Simulation summary

Hf2NiZr [#123] by HSEsol => density of states within about 0.4 eV of the Fermi level 0.725 states/eV per atom
Al7Ba2Zn [#115], neutral aluminum monovacancy (site 1 of 5), 40-atom cell by DFT (PBEsol) => density of states within about 0.4 eV of the Fermi level 0.347 states/eV per atom